r²SCAN+rVV10 run on KInSn2S6 [Cm] finished: magnetic moment per atom = 0.00 μB/atom